Computed values

Within r2SCAN, monoclinic Sm(IO3)3 (samarium(III) iodate) (P2_1/c) is found to have a modulus of elasticity in shear of 20 GPa and a tensile modulus of 50 GPa.

triclinic Na4BaTi2Si10B2O30 (P-1) was studied in r2SCAN, where its density ρ equals 3.10 g/cc, its E_hull (compound itself excluded from the hull) equals -9 meV atom⁻¹ and its crystal binding energy relative to isolated atoms equals 6.23 eV/atom. Measurements on Na4BaTi2Si10B2O30 (leucosphenite, C2/m) find a density of 3.103 g/cm³ (calculated from unit cell, X-ray density).

triclinic ordered CuIn0.5Al0.5Se0.5S1.5 (P1) was studied in r2SCAN, where its ε∞ (r2SCAN) equals 7.28.

orthorhombic ordered Mg0.75Zn0.25S (Pmn2_1) was studied in r²SCAN+rVV10, where its mean atomic volume equals 21.7 Å^3/atom.

The (010) surface of BiBO3 (P21/c) (against: water) was studied in r²SCAN+rVV10 (remark: about 1.0 eV less on a face of like energy), where its semilocal ionization energy equals 6.03 eV and its electron affinity χ from a semilocal functional equals 2.34 eV.

A Bi-for-Te substitution (BiTe) in monoclinic Ag2HgSiTe2Se2 (C2) was studied in r²SCAN+rVV10, against HSE06's band edges, where its donor transition level below the conduction band minimum equals 0.75 eV, its acceptor ionization energy equals 0.77 eV, its depth of the deepest CTL from the closest band edge equals 0.26 eV, its defect emission peak energy equals 0.54 eV and its classical barrier for nonradiative carrier capture equals 0.33 eV.

the double perovskite strontium nickel tungstate(101) surface (I4/m) (on: anion) was studied in r²SCAN+U, where its E_ads(H) on an anion equals -0.46 eV.

hexagonal Bi2Si3O9 (P6_3/m) was studied in r²SCAN (on a learned potential's structures, which DFT didn't relax again where its forces were small, with any size correction from that potential's own relaxations) (remark: here with no correction for the supercell's size), where its copper interstitial migration energy along the most favorable pathway equals 0.709 eV.

La4N3F (R-3m) was studied in r2SCAN, where its density ρ equals 6.94 g/cc, its E_hull (compound itself excluded from the hull) equals 32 meV atom⁻¹, its crystal binding energy relative to isolated atoms equals 5.80 eV/atom and its electronic density of states at the Fermi level N(EF) equals 0.31 per eV per atom.

Within the study of a molecule's splitting in DFT (r²SCAN, on a path from the gas that only a learned potential relaxed), the orthorhombic Sc2GaAs(100) surface (Cmcm) (remark: on (100)) is found to have a kinetic barrier to dissociative adsorption of H2 gas with the r2SCAN meta-GGA of 0 eV.

Within MS2, tetragonal PdCu3Ga8 (P4/mmm) is found to have a net spin moment of 0.00 μB per atom.

Within r2SCAN, orthorhombic CsZnAlF6 (Pnma) is found to have a mean atomic volume of 14.3 Å^3/atom.